Simulation summary

Experimentally, Si0.5Ge0.5 (alloy, amorphous) has an optical gap of 1.43 eV (film, hydrogenated a-Si,Ge:H, about 50 at.% Ge, magnetron sputtered, Tauc plot). HSE06@PBE predicts that a (11-20) slab of wurtzite SiGe [P6₃mc] (11.9 Å film with H-terminated surfaces) has a calculated band gap of 1.77 eV.
PBE predicts that a (010) slab of Be₃ZnSTeSe₂ [Cm] (slab thickness = 7.6 Å) has an electron affinity of 4.08 eV.
LDA predicts that the (010) surface of PtGe2 [Pnnm] (12.4 Å film) (remark: doubtful: it includes the strain energy of another functional's geometry) has a surface energy of 1.38 J/m2.
PBE predicts that an isolated sheet of HgSiCSe (+1.5% in-plane biaxial strain) (remark: doubtful) has a work function of 4.17 eV.
PET-MAD-S 1.6 (machine-learned potential) gives neutral tellurium on the bismuth site (site 2 of 2) in SnBi₄Te₇ [P-3m1] (36-atom supercell, referenced to the pure elements) (remark: doubtful: it includes the strain energy of another functional's geometry) a formation energy of 1.28 eV.
HSE06 gives GaAlB₄N₆ [Cm] a calculated widest gap near the Fermi level of 5.677 eV and a calculated gap between filled and empty levels of 5.677 eV.
PBE gives the neutral iridium vacancy in IrCu₂ [P-3m1] (biaxial ε∥ = -1.5% in (0001) ({111} in cubic indices), 27 atoms/cell) a mean outward shift of the defect site's first shell of neighbours of -0.032 Å and a largest shift of a host atom of 0.060 Å.
PBEsol gives a slab cut parallel to the (100) plane of TiNbO₄ (~10 Å slab cut parallel to {110} of the tetragonal parent structure, with S occupying the outermost O sites) a mean distance to the nearest neighbour of 2.002 Å, a height between the outermost atoms of 10.43 Å and a distance from a replaced site to the nearest atom of the rest of the film of 2.320 Å.